complex of one nitrogen vacancy and 2 hydrogen atoms near the interface of Al₂O₃ on GaN(0001), d = 4.1 Å into GaN, interface 1: Ga-polar GaN(0001)/Al₂O₃ by HSE06 hybrid DFT (remark: one site in one model; shallow levels aren't counted) => preferred charge state in the p-type limit (Fermi level at the GaN VBM) 3 e, charge state with the lowest formation energy for EF at the CBM of GaN -1 e
ferroelectric orthorhombic hafnium oxide, complex of carbon incorporated on the oxygen sublattice and silicon incorporated on the hafnium sublattice (CO–SiHf), charge +1, spin 1/2, on the O site with 4 Hf at a mean 2.18 Å, about C1 symmetry, nucleus: Si with 3 O at 1.66 to 1.68 Å and 1 C at 1.85 Å, part of the defect, 1.85 Å from the atom with the most spin by HSE06 hybrid DFT (remark: the electron may be partly the host's own; the isotropic part lacks core polarization) => isotropic hyperfine interaction with the ²⁹Si nucleus 36.4 MHz, axial spin-dipolar term b of the ²⁹Si A-tensor (A∥ = a_iso + 2b) -2.86 MHz
near-interface B–H complex (B on the Si site) in SiO₂/Si(001), depth in Si = 7.8 Å, relative to interface 1 by r2SCAN meta-GGA (remark: one site in one model; not checked against measurements) => binding energy Eb referenced to an isolated H atom, positive for a bound state, with the defect charge unchanged at -1 1.17 eV, H detachment energy to a free atom (electron chemical potential at the Si valence band top, positive if bound) 2.19 eV, BE relative to gas-phase atomic H (EF = (EC + EV)/2 of Si, positive = favorable binding) 1.81 eV, binding energy Eb with respect to a free H atom (EF at the Si CBM, Eb > 0 if bound) 1.44 eV
alpha-alumina, complex of nitrogen incorporated on the oxygen sublattice and zirconium incorporated on the aluminum sublattice (NO–ZrAl), charge -1, spin 1/2, about C1 symmetry, nucleus: O with 3 Al at 1.79 to 1.99 Å and 1 Zr at 2.09 Å, 2.09 Å from the atom with the most spin by DD-PBE0 on HSE06 geometries => ¹⁷O isotropic hyperfine coupling constant 0.32 MHz, ¹⁷O anisotropic hfi parameter (A∥ − a)/2 -5.24 MHz, ¹⁷O quadrupole coupling constant -2.51 MHz, N↑ − N↓ in the atom's Voronoi cell 0.064 electrons
insertion RuCl₄(g) + SiCl₂(g) → Ru(SiCl₃)Cl₃(g) by PW6B95-D3(BJ)//ωB97X-D3(BJ) (remark: the same calculation in ωB97M-V missed its lab check on transition metals' reaction enthalpies; a ground state's spin is unsure) => H(products) − H(reactants) at 298 K -274.4 kJ mol⁻¹
amorphous InGaZnO_x (In/Ga/Zn molar ratio 5/1/6), O atom (bonded to 1 In, 1 Ga and 2 Zn; 2.59 Å from the defect) at an O vacancy with one H 3.2 Å away (charge -1; as H on metal; the missing O was bonded to 1 In, 1 Ga and 1 Zn; the metals nearest to the vacant site are In at 1.7 Å, In at 2.0 Å, In at 2.3 Å, Zn at 2.3 Å and Zn at 3.7 Å) by r2SCAN meta-GGA (remark: such values missed their lab check; a learned potential made the glass; the structure isn't a minimum in HSE06; metals trap two of the electrons, and in HSE06 such forms are almost never as stable as charge +1; the sign means little, as η is near 1) => NQCC C_Q for ¹⁷O 2.57 MHz, electric-field-gradient (EFG) asymmetry η 0.90
an extra Ir atom in amorphous SiOₓ with x = 1.75, mean over cells' lowest sites by PBEsol on r2SCAN geometries (remark: not checked against measurements; the glass is a bond-switching model; a charge between them is left out, as it didn't stay on the guest; inside a band) => transition level ε(3+/+) measured from the VBM -0.28 eV
Si2N2O (Cmc21), O on N's site, net spin 1 μB at charge -2 and 0 μB at charge -3 by DD-r2SCAN (remark: one charge is never the lowest (negative U)) => configuration coordinate displacement ΔQ for the -2/-3 transition 4.94 amu^½ Å, maximum ionic displacement between the -2 and -3 charge states 0.72 Å
monoclinic zirconia (P2₁/c), complex of scandium incorporated on the zirconium sublattice and a missing oxygen atom (ScZr–VO), charge 0, spin 1/2, on the O site with 3 Zr at a mean 2.09 Å, about C1 symmetry, nucleus: Zr with 6 O at 2.04 to 2.26 Å, 3.45 Å from the atom with the most spin by DD-PBE0 on HSE06 geometries (remark: hardly checked against measurements for such a metal; much of the isotropic part may be the PAW potential's error; the isotropic part is numerically unsure by about 3 MHz; the orbital term is left out, and may be large; the isotropic part lacks core polarization) => ⁹¹Zr Fermi contact term A_iso -37.4 MHz
α-cristobalite SiO₂(101) with a single-silanol density of 4.9 nm⁻², band of the symmetric C-H stretch of CH3 bonded to Si (3 modes per cell) at the reacting site before the step O-SiMe3* + ZnEt2 → O-ZnEt* + SiMe3Et (earlier: SiMe3(NMe2) binds at O-H and loses NMe2 as HNMe2), 1.6 nm² per periodic cell by DFT (PBEsol) (remark: not checked against measurements) => IIR per cell (E ⊥ surface) 1.6 km/mol
Si₀.₅Ge₀.₅(100)-(2×1) with the dangling bond of every dimer atom saturated by one Cl, C atom (in C2H5; bonded to 2 H and C, and to Ge of the surface) of reacted ZnEt2 (split into C2H5ClZn (with Cl from the slab, on Cl) and C2H5 (on Ge)), 0.82 nm⁻² coverage by HSE06 ΔSCF on r2SCAN+rVV10 geometries (remark: its lab check passed, but had no case like this; one random arrangement of the alloy; other products may be lower) => BE(C 1s) relative to E_vac of the surface prior to adsorption (single-line experimental calibration) 289.54 eV
otherwise clean Si(111)-2×2 with adatoms, band of the Si-Cl stretch of Cl bonded to Si (mixed with the motion of the slab's own bonds; one mode per cell) at the reacting site before the step Cl* + H* → HCl(g) (at an adatom and the nearest rest atom (Si-Cl and Ge-H)), 1.5 nm² per periodic cell by DFT (PBEsol) (remark: not checked against measurements; rough, from few k-points) => absolute IR intensity A per cell (E ∥ surface, both directions summed) 0.5 km/mol
F-43m BP with [C_P] = 2.7×10²¹ cm⁻³ (6.25% of P sites), periodic charge-neutral doping, pristine r2SCAN lattice constants, SOC not included by LAK on r2SCAN geometries (remark: the same calculation in HSE06 missed its lab check) => hole optical mass from rigid-band filling of the pure host to the same carrier concentration 0.449 m0, unscreened plasmon energy of the undoped host at matched hole density in the rigid-band approximation (RBA) 2.87 eV
HCl/β-Ga₂O₃(010) (reconstructed, initially bare, HCl coverage 10.2 nm⁻²), 1.37 nm² slab cell by r2SCAN+rVV10 (remark: a rebuilt layer, which a real surface needn't reach) => avg. O-Ga back bond length, modified surface, intact bonds, surface O with 1 added H 1.910 Å
wurtzite aluminum nitride (P6₃mc), complex of calcium incorporated on the aluminum sublattice and magnesium incorporated on the aluminum sublattice (CaAl–MgAl), charge +1, spin 3/2, about Cs symmetry, nucleus: Mg with 4 N at 1.98 to 2.11 Å, part of the defect, 2.11 Å from the atom with the most spin by HSE06 hybrid DFT (remark: a state with opposed spins is lower; the ground state is unsure) => ²⁵Mg nuclear quadrupole coupling constant 14.5 MHz, EFG asymmetry (Vxx − Vyy)/Vzz 0.33, N↑ − N↓ in the atom's Voronoi cell 0.006 electrons, s-orbital spin population in the atom's PAW sphere -0.002 electrons, p-orbital spin population in the atom's PAW sphere 0.001 electrons, Nd↑ − Nd↓ in the atom's PAW sphere 0.003 electrons
V_Si-2H complex near the HfO₂/Si(001) interface, interface 1 (HfO₂ on the upper Si(001) face), 3.1 Å into the Si by HISS (remark: one site in one model; a metastable level in HSE06; the same calculation in HSE06 missed its lab check) => +1/0 CTL with respect to the VBM of Si 0.09 eV
HfF₄(100), reaction Hf(SCH3)4* → Hf vacancy + Hf(SCH3)4(g) at a top Hf atom (originally bonded to 6 F), 1.52 nm² slab cell by RPBE//r2SCAN+rVV10 (remark: not checked against measurements; a state may be metastable) => E_des(etch product) -0.44 eV
wurtzite gallium nitride, chromium incorporated on the gallium sublattice (CrGa), neutral charge state, spin moment 3 μB, defect density 1×10²⁰ cm⁻³, orientationally averaged by PBEsol (partly with r2SCAN force constants) + T-matrix and Boltzmann transport (remark: the same calculation in r2SCAN missed its lab check; leaves out scattering by the defect's spin or reorientation; from a small supercell, whose images affect the defect strongly; the force constants are rough; sensitive to a small gap between the defect's levels) => κ_lat at 300 K with the defects modeled as pure mass disorder 200 W/(m K), LTC at 300 K with the defect modelled solely by changes in interatomic force constants 102 W/(m K)
hydroxylated bixbyite In₂O₃(111) substrate with 3.4 × 10¹⁴ bridging OH groups/cm², C atom (in C2H6Ga; bonded to 3 H and Ga; C-Ga 1.95 Å) of the adsorbed product of the step O-H* + GaMe3 → O-GaMe2* + CH4, 0.56 nm⁻² coverage by r2SCAN ΔSCF on r2SCAN+rVV10 geometries (remark: its lab check passed, but had no case like this; the product may have lower forms) => BE(C 1s) relative to E_vac of the surface prior to adsorption (single-line experimental calibration) 287.71 eV
N on O's site with added H near the interface of amorphous Al2O3 on β-Ga2O3(-201), β-Ga₂O₃, 3.3 Å from interface 1 by r2SCAN meta-GGA (remark: one site in one model; the passivant doesn't stay bonded at the defect; not checked against measurements) => binding energy Eb referenced to an isolated H atom, positive for a bound state, with the defect charge unchanged at +1 4.30 eV, binding energy (positive if bound) relative to a free H atom (Fermi level at the VBM of β-Ga2O3) 3.94 eV
isolated Al adatom at an Co-alloyed B-type step edge on Al(111) (Co in alternate edge sites) by transition-state theory on RPBE with PBEsol's prefactor (remark: the same calculation in r2SCAN+rVV10 missed its lab check on barriers; the adatom is metastable, as it's lower once it enters or rearranges the surface; the adatom is partly embedded, or the surface buckles under it; the clean slab's structure differs between functionals; the added element's arrangement is assumed) => hopping rate per path along the step edge, at its foot, at 25 °C 0.18 s⁻¹, hopping rate per path along the step edge, at its foot, at 100 °C 90 s⁻¹, hopping rate per path along the step edge, at its foot, at 250 °C 110000 s⁻¹, hopping rate per path along the step edge, at its foot, at 400 °C 5.7e+06 s⁻¹
gaseous Se(NH2)(NEtMe), name: amido(ethylmethylamido)selenium by G0W0@ωB97X-D3(BJ)//ωB97X-D3(BJ) (remark: not checked against measurements) => negative of the energy of occupied level 14 relative to vacuum, counted from the highest, degenerate levels grouped 21.0 eV, negative of the energy of occupied level 15 relative to vacuum, counted from the highest, degenerate levels grouped 22.1 eV, negative of the energy of occupied level 16 relative to vacuum, counted from the highest, degenerate levels grouped 24.0 eV, negative of the energy of occupied level 17 relative to vacuum, counted from the highest, degenerate levels grouped 27.0 eV, negative of the energy of occupied level 18 relative to vacuum, counted from the highest, degenerate levels grouped 28.2 eV
ordered Sc₀.₁₂₅Al₀.₈₇₅N (Cm), gold incorporated on the aluminum sublattice (AuAl), ordered alloy, Wyckoff position 2a, coordinated by 4 N at an average distance of 1.91 Å by r2SCAN with HSE06 band edges (remark: the carriers may be the host's own; a charge may not be stable) => maximum stable charge state, q_max 2 e
gaseous S(OEt)2, name: diethoxosulfur by B2GP-PLYP-D3(BJ)//ωB97X-D3(BJ) (remark: not checked against measurements) => IP_vert 8.40 eV, IE_ad 7.79 eV, adiabatic electron affinity 0.15 eV, negative-ion vertical detachment energy 2.40 eV
amorphous In-Ga-Zn oxide (In:Ga:Zn = 1:4:1), Ga atom (bonded to 5 O; 3.86 Å from the defect) at an O vacancy holding one H (charge +1; as H on metal; the missing O was bonded to 3 Ga and 1 Zn; nearest metals Ga at 1.8 Å, Ga at 2.0 Å, Ga at 2.4 Å, Zn at 2.6 Å and Ga at 3.6 Å) by r2SCAN meta-GGA (remark: such values missed their lab check; a learned potential made the glass; the sign means little, as η is near 1) => ⁷¹Ga quadrupolar coupling constant C_Q 12.0 MHz, electric-field-gradient (EFG) asymmetry η 0.94
amorphous InGaZnO_x (In/Ga/Zn molar ratio 3/1/1), O atom (bonded to 3 In and 1 Ga; 2.90 Å from the defect) at an O vacancy holding one H (charge +1; as H on metal; the missing O was bonded to 3 In; nearest metals In at 2.0 Å, In at 2.1 Å, In at 2.3 Å, Zn at 2.8 Å and Ga at 3.3 Å) by LAK on r2SCAN geometries (remark: such values missed their lab check; a learned potential made the glass; includes a lasting rearrangement of the glass) => NQCC C_Q for ¹⁷O 2.96 MHz
reaction AlH₂* + NiCl₂* → AlH₂Cl* + NiCl* on the Al-terminated Ni₂Al₃(101̄1) surface by r2SCAN+rVV10//rev-vdW-DF2 (remark: this method puts whole depositions too far uphill) => ΔE_rxn (species adsorbed separately) 0.01 eV
InGaZnO4 (R3m) with Sr on 6.25% of the Zn sites (7.7×10²⁰ cm⁻³), crystal with Ga and Zn in separate layers, periodic array of neutral dopants, at the undoped r2SCAN lattice, site symmetry m, no spin-orbit coupling by r2SCAN meta-GGA (remark: not checked against measurements) => conduction band velocity normalized to the undoped band's at the level one electron per dopant would reach (corrected for the dopant array's band folding) 0.99, conduction-band unfolding weight at the nominal Fermi energy for one electron per impurity 97 %, Sr-derived fraction of the conduction band (CB) at the nominal Fermi level for one electron per impurity 0.2 %, projected weight of the undoped conduction band on the atom to be replaced, at the level one electron per dopant would reach 0.5 %
4H-SiC (P63mc), Si on C's site next to interstitial O, on the hexagonal site of C, net spin 0 μB at charge +2 and 1 μB at charge +1, in a metastable form at charge +1 by HSE06 hybrid DFT (remark: one charge is never the lowest (negative U)) => configuration coordinate displacement ΔQ for the +2/+1 transition 4.18 amu^½ Å, maximum ionic displacement between the +2 and +1 charge states 0.55 Å
SiH₂Cl₂* → SiHCl₂* + H* on the Si-terminated tetragonal WSi₂(112) surface with 9.6 CO/nm² preadsorbed, slab cell with a surface area of 1.24 nm² by optB88-vdW//rev-vdW-DF2 (remark: the same calculation in rev-vdW-DF2 missed its lab check on clean surfaces' barriers; the surface itself rearranges; the layer rearranges into a lower form than its reference; the layer has a lower arrangement that the search missed; counts from the reactant's rearranged layer; the top may be too high, as its layer is in a higher form than the reactant's; the search may have missed a lower arrangement of the layer; may include a further rebuilding of the surface; the layer is metastable; only an estimate, as no saddle converged) => ETS − EIS, with the adsorbed reactant as initial state 2.06 eV
Sn interstitial in a-HfO₂, charge state 0, ground-state site in each structural model, averaged over models by PBEsol on r2SCAN geometries (remark: not checked against measurements; a learned potential made the glass; the glass settled further in some cells) => solution energy referenced to bulk Sn 2.10 eV, solution energy with a gas-phase Sn atom as reference -1.47 eV
alpha-AlF₃ (011̄2), 5-fold coordinated site, reaction Al* + F* + Htfac(g) → Al(tfac)* + HF(g) (tfac = trifluoroacetylacetonate) at a top Al atom (originally bonded to 5 F), 1.92 nm² slab cell by rev-vdW-DF2//r2SCAN+rVV10 (remark: not checked against measurements) => ΔE_rxn for the ligand-uptake step -1.11 eV